First-principles data

GaN in the NaCl (B1) structure containing 41.7% scandium on the metal sites, fully relaxed, single Ga28Sc20N48 SQS / DFT-PBEsol (remark: the same calculation in r2SCAN+rVV10 missed its lab check) / energy above the wurtzite phase: 237.4 meV per formula unit
layered hexagonal Al0.83Sc0.17N alloyed with La (8.33% of the cation sublattice), flat layers imposed, fully relaxed, single Al36Sc8La4N48 SQS / DFT-PBEsol (remark: not checked against measurements) / energy above the wurtzite phase: 162.6 meV per formula unit
rock-salt AlN co-doped with 12.5 at.% Mg and 12.5 at.% Ti (cation basis), fully relaxed, single Al36Mg6Ti6N48 SQS / r²SCAN+rVV10 (remark: this method missed its lab check) / energy above the wurtzite phase: 132.6 meV per formula unit
B3-type GaN with cation-site occupancies of 8.33% Li and 8.33% Nb, fully relaxed, single Ga40Li4Nb4N48 SQS / HSE06 on r²SCAN+rVV10 geometries (remark: not checked against measurements) / energy above the wurtzite phase: -15.7 meV per formula unit
zinc blende AlN with Y on 16.7% of the cation sites, stress-free, one quasi-random Al40Y8N48 cell / DFT (LDA) (remark: not checked against measurements) / energy above the wurtzite phase: -7.5 meV per formula unit
layered hexagonal AlN alloyed with Er (25% of the cation sublattice), flat layers imposed, fully relaxed, single Al36Er12N48 SQS / DFT-r2SCAN (remark: not checked against measurements) / energy above the wurtzite phase: 234.7 meV per formula unit
Al0.67Sc0.33N in the NaCl (B1) structure containing 4.17% indium on the metal sites, fully relaxed, single Al30Sc16In2N48 SQS / DFT-PBEsol (remark: the same calculation in r2SCAN+rVV10 missed its lab check) / energy above the wurtzite phase: 64.9 meV per formula unit
layered hexagonal (held flat) AlN with Be on 6.25% of the cation sites and compensating vacancies on 2.08% of the N sites, stress-free, one quasi-random Al45Be3N47 cell / HSE06 on r²SCAN+rVV10 geometries (remark: not checked against measurements) / energy above the wurtzite phase: 183.3 meV per formula unit
B3-type AlN with cation-site occupancies of 12.5% Zn and 12.5% Zr, fully relaxed, single Al36Zn6Zr6N48 SQS / DFT-PBEsol (remark: not checked against measurements) / energy above the wurtzite phase: 28.1 meV per formula unit
rock-salt AlN co-doped with 25 at.% Ca and 12.5 at.% Ta (cation basis), fully relaxed, single Al30Ca12Ta6N48 SQS / DFT (LDA) (remark: the same calculation in r2SCAN+rVV10 missed its lab check) / energy above the wurtzite phase: 107.4 meV per formula unit
layered hexagonal AlN alloyed with In (50% of the cation sublattice), flat layers imposed, fully relaxed, single Al24In24N48 SQS / DFT-PBEsol (remark: not checked against measurements) / energy above the wurtzite phase: 314.0 meV per formula unit
lutetium-doped zinc blende Al0.67Sc0.33N, 8.33 at.% on the cation sublattice, fully relaxed, single Al28Sc16Lu4N48 SQS / DFT (LDA) (remark: not checked against measurements) / energy above the wurtzite phase: 131.2 meV per formula unit
rock salt Al0.83Sc0.17N whose anion sites are 6.25% O and whose cation sites are 2.08% vacant, the vacancies compensating the O, fully relaxed, single Al39Sc8N45O3 SQS / HSE06 on r²SCAN+rVV10 geometries (remark: the same calculation in r2SCAN+rVV10 missed its lab check) / energy above the wurtzite phase: 188.6 meV per formula unit
ZnO in the NaCl (B1) structure containing 4.17% magnesium on the metal sites, fully relaxed, single Zn46Mg2O48 SQS / r²SCAN+rVV10 (remark: this method missed its lab check) / energy above the wurtzite phase: 134.9 meV per formula unit
ytterbium-doped zinc blende AlN, 4.17 at.% on the cation sublattice, fully relaxed, single Al46Yb2N48 SQS / DFT-r2SCAN (remark: not checked against measurements) / energy above the wurtzite phase: 55.2 meV per formula unit
AlN in the NaCl (B1) structure containing 8.33% erbium on the metal sites, fully relaxed, single Al44Er4N48 SQS / r²SCAN+rVV10 (remark: this method missed its lab check) / energy above the wurtzite phase: 332.9 meV per formula unit
zinc blende AlN with Ga on 83.3% of the cation sites, stress-free, one quasi-random Ga40Al8N48 cell / HSE06 on r²SCAN+rVV10 geometries (remark: not checked against measurements) / energy above the wurtzite phase: 21.4 meV per formula unit
layered hexagonal (held flat) Al0.75Sc0.25N with Ca on 2.08% of the cation sites and Hf on 2.08% of the cation sites, stress-free, one quasi-random Al34Sc12HfCaN48 cell / HSE06 on r²SCAN+rVV10 geometries (remark: not checked against measurements) / energy above the wurtzite phase: 109.7 meV per formula unit
Al0.75Sc0.25N in the sodium chloride structure with Zn occupying 4.17% of the cation positions and O occupying 4.17% of the anion positions, fully relaxed, single Al34Sc12Zn2N46O2 SQS / DFT-PBEsol (remark: the same calculation in r2SCAN+rVV10 missed its lab check) / energy above the wurtzite phase: 99.2 meV per formula unit
layered hexagonal (held flat) AlN with Nd on 33.3% of the cation sites, stress-free, one quasi-random Al32Nd16N48 cell / DFT-r2SCAN (remark: not checked against measurements) / energy above the wurtzite phase: 287.1 meV per formula unit
layered hexagonal Al0.83Sc0.17N alloyed with Y (16.7% of the cation sublattice), flat layers imposed, fully relaxed, single Al32Sc8Y8N48 SQS / HSE06 on r²SCAN+rVV10 geometries (remark: not checked against measurements) / energy above the wurtzite phase: 143.8 meV per formula unit
rock salt GaN with Zn on 16.7% of the cation sites and Nb on 8.33% of the cation sites, stress-free, one quasi-random Ga36Zn8Nb4N48 cell / DFT-r2SCAN (remark: the same calculation in r2SCAN+rVV10 missed its lab check) / energy above the wurtzite phase: 739.9 meV per formula unit
layered hexagonal (held flat) AlN with Ga on 50% of the cation sites, stress-free, one quasi-random Al24Ga24N48 cell / HSE06 on r²SCAN+rVV10 geometries (remark: not checked against measurements) / energy above the wurtzite phase: 393.9 meV per formula unit
rock-salt GaN co-doped with 33.3 at.% Mg and 16.7 at.% Nb (cation basis), fully relaxed, single Ga24Mg16Nb8N48 SQS / DFT-PBEsol (remark: the same calculation in r2SCAN+rVV10 missed its lab check) / energy above the wurtzite phase: 198.5 meV per formula unit
layered hexagonal AlN alloyed with Y (8.33% of the cation sublattice), flat layers imposed, fully relaxed, single Al44Y4N48 SQS / HSE06 on r²SCAN+rVV10 geometries (remark: not checked against measurements) / energy above the wurtzite phase: 211.8 meV per formula unit
zinc blende GaN with Zn on 16.7% of the cation sites and Ti on 16.7% of the cation sites, stress-free, one quasi-random Ga32Zn8Ti8N48 cell / HSE06 on r²SCAN+rVV10 geometries (remark: not checked against measurements) / energy above the wurtzite phase: 6.6 meV per formula unit
zinc blende AlN with Ca on 8.33% of the cation sites and Zr on 8.33% of the cation sites, stress-free, one quasi-random Al40Ca4Zr4N48 cell / r²SCAN+rVV10 (remark: not checked against measurements) / energy above the wurtzite phase: 62.2 meV per formula unit
Al0.83Sc0.17N in the NaCl (B1) structure containing 12.5% indium on the metal sites, fully relaxed, single Al34Sc8In6N48 SQS / DFT (LDA) (remark: the same calculation in r2SCAN+rVV10 missed its lab check) / energy above the wurtzite phase: 209.5 meV per formula unit
layered hexagonal Al0.83Sc0.17N alloyed with Gd (2.08% of the cation sublattice), flat layers imposed, fully relaxed, single Al39Sc8GdN48 SQS / DFT (LDA) (remark: not checked against measurements) / energy above the wurtzite phase: 107.0 meV per formula unit
layered hexagonal (held flat) GaN with Mg on 12.5% of the cation sites and Si on 12.5% of the cation sites, stress-free, one quasi-random Ga36Mg6Si6N48 cell / DFT-PBEsol (remark: not checked against measurements) / energy above the wurtzite phase: 396.1 meV per formula unit
layered h-AlN (constrained flat) with 8.33% B on the cation sublattice and the dopants successively filling adjacent c-planes, supercell of Al44B4N48, σ_ij = 0 for all components / DFT (LDA) (remark: not checked against measurements) / energy above the wurtzite phase: 256.8 meV per formula unit
B3-type AlN with cation-site occupancies of 8.33% Ca and 4.17% V, fully relaxed, single Al42Ca4V2N48 SQS / HSE06 on r²SCAN+rVV10 geometries (remark: not checked against measurements) / energy above the wurtzite phase: 109.4 meV per formula unit